Relaxed structures from a DFT study of the aqueous cleavage of the Nb-O bond of NbO(OH)2-ONbO(OH)2 (a cluster model of Nb2O5) by OH⁻; 3 further explicit waters, hydrolysis

They can include metastable forms and fragments. Learned potentials proposed many of the starting structures.

The products' complex (11 H, 2 Nb and 11 O atoms, charge -1, singlet), relaxed in B3LYP-D4 in a continuum of water:
24
pbc="F F F"
O -3.355 -2.469 0.556
Nb -2.276 -0.934 -0.028
O -3.801 -0.106 -0.968
O 1.031 -0.365 -1.823
O -1.045 -1.165 1.531
Nb 2.591 0.065 -0.242
O 3.889 -0.896 -0.91
O 3.463 0.843 1.34
O 1.554 -1.308 0.671
O -1.294 -1.547 -1.355
O 2.777 1.653 -1.432
O -1.74 1.006 0.329
O 0.827 1.529 0.599
H -4.334 0.606 -0.584
H 0.856 0.335 -2.469
H 4.416 0.716 1.457
H 0.615 -1.228 0.969
H -3.963 -2.428 1.31
H 2.081 2.323 -1.366
H 0.939 1.729 1.54
H 0.162 -0.826 -1.638
H -0.149 1.316 0.487
H -2.199 1.66 -0.218
H -1.046 -0.507 2.243
